DFT results

When the (0001) surface of Fe9PtPd2 (P-3m1) (6.4 Å film) is calculated with GGA-PBEsol, the mean distance to the closest neighbouring atom is 2.554 Å, the height difference between the highest and lowest nuclei in the film is 4.356 Å and the minimum interatomic distance is 2.536 Å. We ran HSE on the (110) surface of zinc dioxide (ZnO$_2$) (Pa-3) (d$_{slab}$ = 3.4 Å) and found that its mean distance to the closest neighbouring atom is 1.637 Å, its height difference between the highest and lowest nuclei in the film is 3.149 Å and its minimum interatomic distance is 1.464 Å.